Calculated properties

AcCaIn(112̄3) surface in P6₃/mmc, hexagonal was studied in DFT (r2SCAN), where its work function equals 2.91 eV.
Li2Pb2S3 in R-3m was studied in HSE06+D3, where its volume equals 20.9 Å³ per atom.
Li2IrIn in F-43m was studied in DFT (r2SCAN), where its bulk modulus equals 91 GPa.
CoGaU in P6̄2m, hexagonal was studied in DFT (r2SCAN), where its volume equals 16.6 Å³ per atom.
As₂Ba₂OSr₂ in I4/mmm, tetragonal was studied in DFT (r2SCAN), where its bulk modulus equals 47 GPa.
Within DFT (r2SCAN), La7LuInAl7O24 in P1 is found to have an energy of formation of -3.47 eV per atom.
ScHf2Sb in Cmcm was studied in DFT (PBEsol), where its energy of formation equals -0.57 eV per atom.
Within DFT (r2SCAN), the (101) surface of Mg7Hg4Zn4SnS16 in I-4 is found to have a surface energy of 0.46 J/m².